Simulation summary

| crystal | symmetry | theory | average volume per atom [Å3/atom] |
|---|---|---|---|
| Hf2Ni9Sc | #166 | GGA-PBEsol | 12.4 |
| La2N3Sc | #164 | r²SCAN | 16.1 |
| Bi2HfMnS6 | #12 | r²SCAN | 22.3 |
| CdTh5Se4 | I4/m | r2SCAN+rVV10 | 27.1 |